DFT results

vdW-DF2 gives C substituting for N (next to 2 Ge) in Y2ZnGeN4 (space group Pm) (1 in 16) a total spin magnetic moment of the cell of 0.999 μB and a maximum spin magnetic moment on a single atom of 0.356 μB.